Simulation summary

amorphous 5:1:3 indium-gallium-zinc oxide, O atom (bonded to 2 In and 2 Zn; 3.80 Å from the defect) at an O vacancy (charge +2; the missing O was bonded to 3 In and 1 Zn; nearest metals Zn at 2.2 Å, In at 2.4 Å, In at 2.5 Å, In at 2.6 Å and In at 3.0 Å); HSE06 on r2SCAN geometries (remark: such values missed their lab check; a learned potential made the glass; the sign means little, as η is near 1); NQCC C_Q for ¹⁷O -2.70 MHz
gaseous Zr(NH2)2(NMe2), name: diamido(dimethylamido)zirconium; G0W0@ωB97X-D3(BJ)//ωB97X-D3(BJ) (remark: not checked against measurements); electron binding energy of occupied level 7, numbered downward from the highest with degenerate levels taken together 12.7 eV; electron binding energy of occupied level 8, numbered downward from the highest with degenerate levels taken together 13.1 eV; electron binding energy of occupied level 9, numbered downward from the highest with degenerate levels taken together 13.9 eV; electron binding energy of occupied level 10, numbered downward from the highest with degenerate levels taken together 15.1 eV; electron binding energy of occupied level 11, numbered downward from the highest with degenerate levels taken together 15.4 eV; electron binding energy of occupied level 12, numbered downward from the highest with degenerate levels taken together 15.7 eV
isolated Ti adatom at the A step of stepped Rh(111) (square microfacet); transition-state theory on PBEsol (remark: the same calculation in r2SCAN+rVV10 missed its lab check on barriers); jump rate per path over the step edge to the lower terrace at 25 °C 0.46 s⁻¹; jump rate per path over the step edge to the lower terrace at 100 °C 170 s⁻¹; jump rate per path over the step edge to the lower terrace at 250 °C 140000 s⁻¹; jump rate per path over the step edge to the lower terrace at 400 °C 5.8e+06 s⁻¹
Pca2₁ HfO2 with 12.5% Ti on the cation sites, +2% biaxial strain relative to the polar phase's (111) plane, lowest-energy orientation for this phase, one Hf28Ti4O64 SQS cell; HSE06 on r2SCAN+rVV10 geometries (remark: not checked against measurements); total energy relative to the ferroelectric orthorhombic (Pca2_1) film 0.0 meV per formula unit
pristine (0001) facet of β-phase Si3N4, intact adsorbed HfCp(NMe2)3, adsorbate coverage of 0.67 per nm²; r2SCAN on r2SCAN+rVV10 geometries (remark: the surface is metastable, as it has a lower form; partly dissociated, with a bond stretched by over 18%; at best metastable, as a reacted form is lower); ΔE_vac relative to the adsorbate-free surface -1.32 eV
Nb(CH3)3Cl2(ads) → Nb(CH2)(CH3)2Cl2(ads) + H(ads) on Si-terminated NbSi2(10-12) at an H precoverage of 9.8 nm⁻², supercell area of 1.53 nm²; harmonic transition-state theory on RPBE//rev-vdW-DF2 (remark: the surface itself rearranges; the layer rearranges into a higher form than its reference, and a lower one may exist; may be too fast, as any rise to the separated fragments isn't counted); log10 of the reactive uptake coefficient at 300 °C, excluding site blocking by the layer -23.7
AlN(10-10) fully covered with Al–NH2 and N–H groups (one adsorbate per top-layer Al or N), band of the antisymmetric N-C stretch of CH3 bonded to N (the higher in wavenumber of 2 such; 2 modes per cell) at the reacting site after the step N-H* + Hf(NMe2)4 → N-Hf(NMe2)3* + HNMe2, 0.9 nm² surface cell; DFT (PBEsol) (remark: the product may have lower forms); mean harmonic wavenumber weighted by IR intensity 1176 cm^-1
cubic Cu [Fm-3m], cleavage fracture on a (100) plane decorated with Al_Cu substitutional defects, 3.92 Al atoms/nm² (1 per 4 primitive surface cells), charge-neutral supercell, cleaved between atomic layers 1.79 Å apart; PBEsol on rescaled r2SCAN geometries (remark: the same calculation in r2SCAN missed its lab check); change in relaxed work of separation per Al atom (bulk-to-surface segregation energy, negative if embrittling) -0.12 eV; relative change in relaxed cleavage energy compared with the pristine crystal -2.0 %
cubic CoSi2 [Fm-3m], zinc interstitial (Zn_i); r2SCAN meta-GGA (remark: not checked against measurements; it pushes an atom of Co off its site); solution energy of Zn relative to bulk Zn 1.52 eV
shorted metal-ferroelectric-metal structure of Pca2_1 Hf0.5Zr0.5O2(001) with W(110) as top and bottom electrodes, 8 cation planes thick, ordered alloy, bcc W strained to fit the film, single domain, polarization counted from cubic fluorite, with Ga in place of all the outermost cations and 1/2 O removed for each outermost cation at its top interface; RPBE on r2SCAN+rVV10 geometries (remark: not checked against measurements; an interface reacted); Φ_Bn(P↑) − Φ_Bn(P↓), averaged over both interfaces -0.69 eV; areal energy difference ΔE/A (polarised up minus polarised down) -1.05 J m⁻²
a single Ti adatom on Os(0001); r2SCAN+rVV10 (remark: this method missed its lab check on metal adatoms); adsorption energy relative to the free atom (negative = bound) -6.041 eV
first transition state in the aqueous cleavage of the Si-C bond of SiF3-CH2Si(OH)3 (a cluster model of SiC or SiCO) by F⁻, 3 further explicit waters, etchant at 1 mol/L, associative path; at this point: Si-O forms and H transfer; ωB97M-V/SMD//B3LYP-D4; Si-C WBO (bond to leaving group) 0.83; net atomic charge of the silicon centre from intrinsic atomic orbitals 2.01 e; leaving-carbon IAO charge -1.22 e
non-crystalline HfO2 carrying 6.7 OH per nm² of surface, Si atom (bonded to C and 3 Cl, and to O of the surface) of intact adsorbed SiMeCl3, adsorbate coverage of 0.84 per nm²; r2SCAN+rVV10 (remark: one small patch, and a learned potential made the glass; at best metastable, as a reacted form is lower; a bond of the surface opens); d_Si-C 1.85 Å; distance from Si to its nearest bonded Cl neighbour 2.11 Å; Si-Cl bond length (max) 2.34 Å; Si–O bond length to the surface 1.64 Å; height h above the top non-H atom of the adsorbate-free slab 0.1 Å
reaction Ir(C2H4)2(acac)* → Ir(C2H4)(acac)* + C2H4* on Ir(211) precovered with 7.7 O per nm², 1.82 nm² cell, acac: acetylacetonate; harmonic transition-state theory on r2SCAN+rVV10//rev-vdW-DF2 (remark: the same calculation in rev-vdW-DF2 missed its lab check on clean surfaces' barriers; DFT didn't follow the whole path; may be too fast, as any rise to the separated fragments isn't counted); log10(k_f/s⁻¹) at 200 °C 3.7; log10(k_f/s⁻¹) at 300 °C 5.3; log10(k_f/s⁻¹) at 400 °C 6.4; log10 of the reactive uptake coefficient at 300 °C, excluding site blocking by the layer 0.0
ordinary Si–O bond near the interface between the SiO2 film and the polar surfaces of GaN, 1.3 Å into the amorphous SiO2 from interface 1, the Ga face, (0001), of GaN against SiO2, total charge 0, reaction: Si-O + NH3 → Si-NH2 + H-O; RPBE (remark: one path at one site in one model; not checked against measurements); IS energy referenced to the separated reactants, neutral site and gas-phase NH3 -0.73 eV; transition-state energy, E_TS, with the bare neutral site and NH3 in the gas phase as the energy zero 2.43 eV; energy change from the isolated neutral site and gaseous NH3 to the final state -0.41 eV
orthorhombic RhSi [Pnma], silver at the rhodium position (Ag_Rh); PBEsol on r2SCAN geometries (remark: not checked against measurements); dissolution energy of Ag with elemental bulk Ag and Rh as reference states 2.21 eV
diamond(100)-(2×1), with one H on each dimer atom, after replacing 4.0 H per nm² by F, removal of one surface atom as CF(g), 1.01 nm² cell; RPBE//r2SCAN+rVV10 (remark: not checked against measurements; an upper bound); minimum removal energy over the sites sampled, any ligands coming from the surface 8.29 eV
surface reaction Al(CH3)3_ads → Al(CH3)2_ads + CH3_ads on Mo(110) with a Cl precoverage of 8.0 × 10¹⁴ atoms/cm², supercell area of 1.12 nm²; RPBE//rev-vdW-DF2 (remark: the saddle has no imaginary mode on a rigid slab; the layer rearranges into a higher form than its reference, and a lower one may exist); E_a,app (from the gas-phase reactant) 2.00 eV
breaking of the germanium–germanium bond in GeH(GeH3)2-GeH3 (a molecular model of germanium) by the HF2⁻ anion with the NH4⁺ cation in water, 1 M pre-complexed etchant, +3 explicit H2O, direct reaction, no adduct formed; ωB97M-V/SMD//B3LYP-D4 (remark: this method missed its lab check; the vibrations don't confirm a saddle); electronic energy of the second transition state (hydrogen transfer) with respect to the isolated reactants 103.2 kJ mol⁻¹
low-quartz SiO2(0001) with 9.7 geminal silanols per square nanometre, in which 6.3 OH per square nanometre have been exchanged for Cl, one impact of a neutral 25 eV Ar atom, θ = 0° from the surface normal, impact parameter b = 1.52 Å (Cl, height 0.7 Å) and 1.33 Å (O, depth 2.2 Å), T_slab = 0 K, depth = 0 at the topmost host atom, negative above; r2SCAN molecular dynamics (remark: one trajectory, not a mean); projectile depth at 478.9 fs -3.13 Å
alpha-Al2O3, native aluminum interstitial (Al_i), spin magnetic moments of 0 and 1 μB in charge states +3 and +2, respectively; HISS + one-dimensional multiphonon theory with HSE06 coupling (remark: one charge is never the lowest (negative U); from an extrapolated curve; other routes probably dominate; such values missed their lab check badly, and real capture can be far faster); electron trapping cross-section at room temperature, direct multiphonon mechanism, trap charge +3 before capture 1.6e-14 cm²
oxygen interstitial (O_i) in a-In-Ga-Zn-O with In:Ga:Zn = 1:3:2, site-averaged value; HSE06 (relaxed in HSE06) + transition-state theory with r2SCAN prefactors (remark: a learned potential made the glass; not checked against measurements; it may sooner change its charge at most sites; a lower hop is often missed); lg of the lowest-barrier O-O bond exchange rate to another O pair in s⁻¹, charge 0, at 100 °C -6.3; lg of the lowest-barrier O-O bond exchange rate to another O pair in s⁻¹, charge 0, at 250 °C -0.8; lg of the lowest-barrier O-O bond exchange rate to another O pair in s⁻¹, charge 0, at 400 °C 2.3
rhombohedral ZnInGaO4 [R3m], vanadium at the zinc position, modeled as ordered, net defect charge +1 e, 2S = 2, defects at 1 × 10²⁶ m⁻³, scattering by free carriers omitted; HSE06 (partly with r2SCAN force constants) + T-matrix and Boltzmann transport (remark: the same calculation in r2SCAN missed its lab check on dopants that give free carriers; the defect's scattering is probably a little low; leaves out scattering by the defect's spin or reorientation; the real, disordered material conducts heat much less well); mean inverse phonon lifetime at 0.5 THz from defect-induced force-constant changes alone 0.0012 ns⁻¹; mean inverse phonon lifetime at 1 THz from defect-induced force-constant changes alone 0.030 ns⁻¹; mean inverse phonon lifetime at 1.5 THz from defect-induced force-constant changes alone 0.28 ns⁻¹; mean inverse phonon lifetime at 2 THz from defect-induced force-constant changes alone 1.1 ns⁻¹; mean inverse phonon lifetime at 3 THz from defect-induced force-constant changes alone 20 ns⁻¹; mean inverse phonon lifetime at 4 THz from defect-induced force-constant changes alone 13 ns⁻¹
interstitial H in amorphous In-W oxide (In:W = 14:1), 156-atom sample no. 1, Fermi level at the conduction band minimum, against ½H2; HSE06 (relaxed in HSE06) (remark: a learned potential made the glass; not checked against measurements; includes a lasting rearrangement of the glass); most-stable-site formation energy (charge -1, OH plus two adjacent trapped electrons) 0.34 eV